According to r2SCAN, Lu2O2Se in P63/mmc has a mean electron effective mass of 0.46 m_e.
According to r2SCAN+rVV10, trigonal RbSrInBr6 in P-31c has a mean electron effective mass of 0.92 m_e.
According to r2SCAN, melilite-type Y2Be2GeO7 has a mean electron effective mass of 0.56 m_e.
According to r2SCAN+rVV10, Na4CeY3Se8 in R-3m has a mean electron effective mass of 0.65 m_e.
According to r2SCAN, monoclinic YAg2SbSe4 in P2/m has a mean electron effective mass of 0.23 m_e.
At the r2SCAN level, rhombohedral Li4Dy3TmS8 in R-3m shows a mean electron effective mass of 0.53 m_e.
According to r2SCAN+U, rhombohedral Sr3Ni2O6 in R-3c has a mean electron effective mass of 7.10 m_e.
According to r2SCAN, monoclinic Mg3H5F in P2/m has a mean electron effective mass of 0.71 m_e.